wurtzite aluminium nitride (No. 186), point defect Mo_Al, charge +1, spin 1, about C3v symmetry, nucleus: N with 3 Al at 1.90 to 1.92 Å and 1 Mo at 1.96 Å, 1.96 Å from the atom with the most spin, mean of 3 alike
functional: r²SCAN on HSE06 geometries
¹⁴N NQCC: -0.50 MHz
spin density integrated over the atom's Voronoi cell: 0.074 electrons